Calculations on a Mo atom (in ClMoO2; bonded to 2 O and Cl, and to N of the surface) of the adsorbed product of the step MoO2Cl2 → MoO2Cl* + Cl* on pristine AlN (10-10) facet (coverage 1.08 per nm²) with r²SCAN on r²SCAN+rVV10 geometries (remark: the product may have lower forms; less sure, as electrons probably drifted into a level that the hole pulls down) yield a QTAIM charge of Mo in the presence of the core hole, including the hole's charge of 2.12 e and a ΔN<sub>Bader</sub> of the adsorbate (core-hole state minus ground state, overestimates charge transfer) of 0.60.
Calculations on an O atom (bonded to 2 Ga and 1 Zn; 2.81 Å from the defect) at interstitial H (charge -1; as a hydroxyl; nearest metals Zn at 2.5 Å, Ga at 2.7 Å, Zn at 2.7 Å, In at 2.8 Å and Zn at 2.8 Å) in InGaZnO<sub>4</sub> with an amorphous structure with DFT (r2SCAN) (remark: such values missed their lab check; a learned potential made the glass; metals trap two of the electrons, and in HSE06 such forms are almost never as stable as charge +1; includes a lasting rearrangement of the glass) yield an oxygen-17 quadrupolar coupling C_Q of 5.51 MHz and an electric-field-gradient (EFG) asymmetry η of 0.59.